First-principles data

PET-OMat-S (machine-learned potential) run on Ni2AgCu4 (Imm2, orthorhombic) (remark: without LO-TO splitting) finished: maximum zone-center phonon frequency (no LO-TO splitting) = 254 cm-1
optB86b-vdW run on CrMo3C2N2 (P-6m2) finished: D(E) averaged from about 0.2 eV below to about 0.2 eV above EF = 0.384 states/eV per atom
hybrid DFT (HSE06) run on In2Ga5As5Sb2 (R3m, rhombohedral), at p = 2 GPa finished: calculated energy gap = 0.31 eV
DFT (PBEsol) run on SiP2O7 (P6_3/m, hexagonal), under biaxial strain of +1% in the (0001) plane finished: unit cell dimension a = 4.786 Å, c lattice constant = 12.02 Å, calculated density = 2.813 g cm⁻³, mean NN distance = 1.551 Å, smallest first-neighbour distance of phosphorus = 1.521 Å, longest P bond length in the first coordination shell = 1.569 Å [expt.: unstrained SiP2O7 (AIII, monoclinic, P21/c): density 3.046 g/cm³ (single crystal, X-ray density, X-ray diffraction)]